Calculated properties

When missing O atom with S added, near the boundary of amorphous HfO2 on amorphous In2O3 (5.4 angstroms inside the HfO2 (amorphous) from interface 1) is calculated with HSE06 (remark: one site in one model; a metastable level; the defect moves or rebonds away from this site; a nearby site is lower; a lower state of another sort isn't counted; includes a wider rearrangement of the stack; an unsure charge correction; its depth differs with its charge; this method missed its lab check), the +5/+4 CTL referenced to the VBM of amorphous In2O3 is 1.05 eV.